Calculated properties

the gas-phase dissociation Cr(CO)4(OH2) → Cr(CO)3(OH2) + CO by PBE0-D3(BJ)//ωB97X-D3(BJ) (remark: not checked against measurements) => bond dissociation energy at 0 K 1.66 eV
gas-phase dissociation W(CO)4(PMe3) → W(CO)4 + PMe3 by PBE0-D3(BJ)//ωB97X-D3(BJ) (remark: not checked against measurements) => bond dissociation energy at 0 K 2.29 eV
gas-phase dissociation AcOtBu → tBu + OAc, parent molecule: tert-butyl acetate by CCSD(T)//ωB97X-D3(BJ) (remark: not checked against measurements) => bond dissociation energy at 0 K 3.84 eV
gas-phase dissociation BMe2(acac) → BMe2 + acac, acac: acetylacetonato by CCSD(T)//ωB97X-D3(BJ) (remark: not checked against measurements) => bond dissociation energy at 0 K 5.64 eV
the gas-phase dissociation NbCl5(OMe2) → NbCl5 + Me2O by r2SCAN-D4//ωB97X-D3(BJ) (remark: not checked against measurements) => bond dissociation energy at 0 K 0.71 eV
gas-phase dissociation MgCp(SMe) → Mg(SMe) + Cp by CCSD(T)//ωB97X-D3(BJ) (remark: not checked against measurements) => bond dissociation energy at 0 K 3.66 eV
gas-phase dissociation Mg(EtCp)(OH) → Mg(EtCp) + OH by B2GP-PLYP-D3(BJ)//ωB97X-D3(BJ) (remark: not checked against measurements) => bond dissociation energy at 0 K 4.65 eV
gas-phase dissociation SbCl3(py) → SbCl3 + pyridine, py: pyridine by PBE0-D3(BJ)//ωB97X-D3(BJ) (remark: not checked against measurements) => bond dissociation energy at 0 K 0.54 eV
gas-phase dissociation MnCp(C2Me2)(CO) → MnCp(C2Me2) + CO, C2Me2: 2-butyne by ωB97M-V//ωB97X-D3(BJ) (remark: not checked against measurements; a ground state's spin is unsure) => bond dissociation energy at 0 K 0.25 eV
reaction VF5(g) → VF4(g) + F(g) by CCSD(T)//ωB97X-D3(BJ) (remark: not checked against measurements; some of this molecule's thresholds have a large triples correction; a structure keeps a stray imaginary mode) => bond dissociation energy at 0 K 2.70 eV
the gas-phase dissociation GeMe3(NiPr2) → GeMe3 + NiPr2 by r2SCAN-D4//ωB97X-D3(BJ) (remark: not checked against measurements) => bond dissociation energy at 0 K 2.78 eV
gas-phase dissociation TiCl3(dmp) → TiCl2(dmp) + Cl, dmp: 3-dimethylaminopropyl by PBE0-D3(BJ)//ωB97X-D3(BJ) (remark: not checked against measurements) => bond dissociation energy at 0 K 3.56 eV